Simulation summary

[harmonic transition-state theory on r2SCAN+rVV10//rev-vdW-DF2] reaction Mo((CH3)3CN)2(N(CH3)2)2* + H* → Mo((CH3)3CN)2(N(CH3)2)* + HN(CH3)2* on Mo(111) (remark: the same calculation in rev-vdW-DF2 missed its lab check on barriers; only an estimate, as no saddle converged): log10 of the forward rate constant in site⁻¹ s⁻¹ at 200 °C and unit coverages = 13.0, log10 of the forward rate constant in site⁻¹ s⁻¹ at 300 °C and unit coverages = 13.1, log10 of the forward rate constant in site⁻¹ s⁻¹ at 400 °C and unit coverages = 13.1, log10 of the reverse rate coefficient in s⁻¹ per surface site at 300 °C, for unit coverages of the reacting species = 3.6
[harmonic transition-state theory on RPBE//rev-vdW-DF2] elementary step CH2C(CH2)CHO* + O* → CH2C(CH2)CO* + OH* on Ru(0001): log10 of the forward rate constant in site⁻¹ s⁻¹ at 200 °C and unit coverages = -1.8, log10 of the forward rate constant in site⁻¹ s⁻¹ at 300 °C and unit coverages = 0.9, log10 of the forward rate constant in site⁻¹ s⁻¹ at 400 °C and unit coverages = 2.8, log10 of the reverse rate coefficient in s⁻¹ per surface site at 300 °C, for unit coverages of the reacting species = 4.2